First-principles data

Compound	System	Method	Remark	Result
amorphous In-Ga-O with In:Ga = 3:1	In atom (bonded to 6 O at 2.12 to 2.52 Å), quenched, defect-free, sample ID 5	HSE06 on r2SCAN geometries	such values missed their lab check, which had only other elements; a learned potential made the glass	¹¹⁵In C_Q 286 MHz
amorphous In-Zn-O with In:Zn = 2:1	In atom (bonded to 5 O; 3.19 Å from the defect) at interstitial H (charge -1; as a hydroxyl; nearest metals Zn at 2.4 Å, In at 2.8 Å, In at 2.9 Å, In at 3.0 Å and In at 3.1 Å)	r²SCAN	such values missed their lab check, which had only other elements; a learned potential made the glass; metals trap two of the electrons, and in HSE06 such forms are almost never as stable as charge +1	¹¹⁵In C_Q 120 MHz; EFG asymmetry parameter η 0.80
amorphous InGaZnO_x (In/Ga/Zn molar ratio 3/1/1)	In atom (bonded to 5 O at 2.06 to 2.22 Å), quenched, defect-free, sample ID 7	HSE06 on r2SCAN geometries	such values missed their lab check, which had only other elements; a learned potential made the glass	¹¹⁵In C_Q 305 MHz
amorphous InGaZnO_x (In/Ga/Zn molar ratio 3/2/1)	In atom (with a share of the trapped electrons; neighbours O at 2.15, 2.25, 2.27, 2.42 and 2.46 Å; nearest metal Ga at 2.98 Å; 1.86 Å from the defect) at an O vacancy (charge 0; the missing O was bonded to 2 In and 1 Ga; nearest metals In at 1.7 Å, In at 1.9 Å, Ga at 2.6 Å, Ga at 3.1 Å and Ga at 3.4 Å)	r²SCAN	such values missed their lab check, which had only other elements; a learned potential made the glass	¹¹⁵In C_Q 126 MHz; EFG asymmetry parameter η 0.79
amorphous InGaZnO_x (In/Ga/Zn molar ratio 5/1/6)	In atom (bonded to 6 O; 3.90 Å from the defect) at an O vacancy (charge +2; the missing O was bonded to 1 In and 2 Zn; nearest metals In at 2.2 Å, Zn at 2.7 Å, Zn at 2.8 Å, Zn at 2.8 Å and Zn at 3.0 Å)	r²SCAN	such values missed their lab check, which had only other elements; a learned potential made the glass; includes a lasting rearrangement of the glass	¹¹⁵In C_Q 85 MHz; EFG asymmetry parameter η 0.54
amorphous InGaZnO_x (In/Ga/Zn molar ratio 2/3/1)	In atom (bonded to 5 O and 1 H; to 6 O without the defect; 2.14 Å from the defect) at an O vacancy holding two H (charge 0; as two H on metals; the missing O was bonded to 2 In and 2 Ga; nearest metals Ga at 2.2 Å, In at 2.3 Å, In at 2.4 Å, Ga at 2.5 Å and In at 3.4 Å)	r²SCAN	such values missed their lab check, which had only other elements; a learned potential made the glass	¹¹⁵In C_Q 159 MHz; EFG asymmetry parameter η 0.53
amorphous In-Ga-O with In:Ga = 1:2	In atom (bonded to 6 O; to 5 O without the defect; 3.68 Å from the defect) at an O vacancy (charge 0; the missing O was bonded to 1 In and 2 Ga; nearest metals Ga at 1.5 Å, In at 1.9 Å, Ga at 2.4 Å, In at 3.2 Å and Ga at 3.6 Å)	r²SCAN	such values missed their lab check, which had only other elements; a learned potential made the glass	¹¹⁵In C_Q 259 MHz; EFG asymmetry parameter η 0.63
amorphous In-Zn-O with In:Zn = 1:2	In atom (bonded to 5 O; to 6 O without the defect; 2.38 Å from the defect) at an O vacancy (charge 0; the missing O was bonded to 3 In and 2 Zn; nearest metals Zn at 1.6 Å, In at 1.9 Å, In at 2.4 Å, Zn at 2.4 Å and In at 2.7 Å)	r²SCAN	such values missed their lab check, which had only other elements; a learned potential made the glass; includes a lasting rearrangement of the glass; the sign means little, as η is near 1	¹¹⁵In C_Q 225 MHz; EFG asymmetry parameter η 0.91
amorphous In-Ga-O with In:Ga = 2:1	In atom (bonded to 5 O; to 6 O without the defect; 2.60 Å from the defect) at an O vacancy (charge 0; the missing O was bonded to 4 In; nearest metals In at 1.6 Å, In at 2.2 Å, In at 2.2 Å, In at 2.6 Å and In at 3.6 Å)	r²SCAN	such values missed their lab check, which had only other elements; a learned potential made the glass	¹¹⁵In C_Q -254 MHz; EFG asymmetry parameter η 0.57
amorphous In-Zn-O with In:Zn = 5:1	In atom (bonded to 6 O at 2.13 to 2.28 Å) (the lower in coupling of 2 such), quenched, defect-free, sample ID 5	HSE06 on r2SCAN geometries	such values missed their lab check, which had only other elements; a learned potential made the glass	¹¹⁵In C_Q 56 MHz
amorphous In-Zn-O with In:Zn = 1:1	In atom (bonded to 5 O at 2.06 to 2.19 Å), quenched, defect-free, sample ID 7	HSE06 on r2SCAN geometries	such values missed their lab check, which had only other elements; a learned potential made the glass; the sign means little, as η is near 1	¹¹⁵In C_Q -81 MHz
amorphous InGaZnO_x (In/Ga/Zn molar ratio 10/1/1)	In atom (bonded to 6 O; 3.92 Å from the defect) at interstitial H (charge -1; as H on metal; nearest metals In at 1.8 Å, Zn at 2.7 Å, In at 2.9 Å, In at 3.3 Å and Ga at 3.3 Å)	HSE06 on r2SCAN geometries	such values missed their lab check, which had only other elements; a learned potential made the glass; the structure isn't a minimum in HSE06; usually not the lowest form at this charge	¹¹⁵In C_Q -208 MHz
amorphous In-Ga oxide (In:Ga = 1:1)	In atom (bonded to 6 O; 3.93 Å from the defect) at an O vacancy (charge +2; the missing O was bonded to 3 In and 1 Ga; nearest metals In at 2.4 Å, In at 2.5 Å, Ga at 2.7 Å, In at 2.7 Å and Ga at 3.2 Å)	LAK on r2SCAN geometries	such values missed their lab check, which had only other elements; a learned potential made the glass; the structure isn't a minimum in HSE06	¹¹⁵In C_Q 120 MHz
amorphous In-Zn-O with In:Zn = 1:5	In atom (bonded to 5 O at 2.08 to 2.18 Å), quenched, defect-free, sample ID 6	HSE06 on r2SCAN geometries	such values missed their lab check, which had only other elements; a learned potential made the glass	¹¹⁵In C_Q 137 MHz
a-In2O3	In atom (bonded to 4 O; 3.37 Å from the defect) at an O vacancy holding one H (charge +1; as H on metal; the missing O was bonded to 4 In; nearest metals In at 2.1 Å, In at 2.1 Å, In at 2.4 Å, In at 2.5 Å and In at 3.5 Å)	r²SCAN	such values missed their lab check, which had only other elements; a learned potential made the glass	¹¹⁵In C_Q 272 MHz; EFG asymmetry parameter η 0.82
amorphous In-Ga-O with In:Ga = 1:5	In atom (bonded to 4 O; to 5 O without the defect; 3.70 Å from the defect) at an O vacancy with two H 4.0 and 5.8 Å away (charge +2; as one H on metal and a hydroxyl; the missing O was bonded to 3 Ga; the metals nearest to the vacant site are Ga at 2.1 Å, Ga at 2.2 Å, Ga at 2.6 Å, Ga at 2.8 Å and Ga at 3.0 Å)	LAK on r2SCAN geometries	such values missed their lab check, which had only other elements; a learned potential made the glass; includes a lasting rearrangement of the glass	¹¹⁵In C_Q 189 MHz
amorphous In-Ga-Zn oxide (In:Ga:Zn = 2:1:1)	In atom (neighbours O at 2.10, 2.14, 2.15, 2.16 and 2.17 Å; nearest metal Zn at 3.14 Å; 3.8 Å from the defect) at interstitial H (charge +1; as a hydroxyl; nearest metals Zn at 2.5 Å, In at 2.6 Å, Zn at 2.7 Å, Ga at 2.9 Å and Zn at 2.9 Å)	LAK on r2SCAN geometries	such values missed their lab check, which had only other elements; a learned potential made the glass; includes a lasting rearrangement of the glass	¹¹⁵In C_Q 166 MHz; EFG asymmetry parameter η 0.61
amorphous InGaZnO_x (In/Ga/Zn molar ratio 2/1/3)	In atom (with a share of the trapped electrons; neighbours O at 2.05, 2.20, 2.39 and 2.41 Å; nearest metal In at 2.88 Å; 1.31 Å from the defect) at an O vacancy (charge 0; the missing O was bonded to 2 In and 2 Zn; nearest metals In at 1.3 Å, Zn at 2.1 Å, In at 2.4 Å, Zn at 3.1 Å and Zn at 3.1 Å)	r²SCAN	such values missed their lab check, which had only other elements; a learned potential made the glass; the sign means little, as η is near 1	¹¹⁵In C_Q -287 MHz; EFG asymmetry parameter η 0.97